## CoCuScSn [F-43m]
DFT-r2SCAN results
average DOS within approximately ±0.4 eV of the Fermi level: 0.704 states/eV per atom